rev-vdW-DF2 gives CH3I adsorbed on Si-terminated ZrSi2(021) (axes c < a < b) a shortest I–Zr bond length between adsorbate and surface of 3.01 Å, a shortest I–Si bond length between adsorbate and surface of 3.13 Å, a C–H bond length in the adsorbate of 1.09 Å and a C–I bond length in the adsorbate of 2.22 Å.